{"compound": "ordered BiSbSe0.5Te2.5", "system": "isolated sheet, uniaxially strained by +1.5% along a shortest lattice vector", "method": "DFT (PBEsol)", "a-axis lattice constant [Å]": 4.305, "unit cell dimension b [Å]": 7.327, "average nearest-neighbor distance ⟨dNN⟩ [Å]": 3.004, "z_max − z_min of the atomic positions [Å]": 7.417, "shortest Se–neighbor distance in the first coordination shell [Å]": 3.040, "longest Se–X distance (X = first-shell neighbor) [Å]": 3.095}
{"compound": "Mg2Cd3ZnTe6", "space_group": "C222", "system": "+0.5% uniaxial strain along [100]", "method": "PET-OMAD-S (machine-learned potential)", "E_strain [meV atom⁻¹]": 0.060, "uniaxial stress (+ tensile, − compressive) [GPa]": 0.121}
{"compound": "Mn3Ag2Cu5", "space_group": "P4/mmm", "system": "+0.8% biaxial strain in the (001) plane", "method": "DFT (PBEsol)", "a-axis lattice constant [Å]": 2.837, "c-axis length [Å]": 16.35, "D_calc [g/cm3]": 8.814, "average nearest-neighbor distance ⟨dNN⟩ [Å]": 2.569, "shortest Mn–neighbor distance in the first coordination shell [Å]": 2.525, "longest Mn–X distance (X = first-shell neighbor) [Å]": 3.105}
{"compound": "trigonal ordered InTe0.25Se0.25S0.5", "space_group": "#156", "method": "PBE+D3(BJ)", "polycrystalline shear modulus in the Voigt-Reuss-Hill approximation [GPa]": 14.16, "VRH-averaged elastic modulus E [GPa]": 36.32, "elastic stiffness c11 [GPa]": 62.18, "elastic stiffness c12 [GPa]": 22.74, "elastic stiffness c13 [GPa]": 15.05, "elastic stiffness c33 [GPa]": 34.30}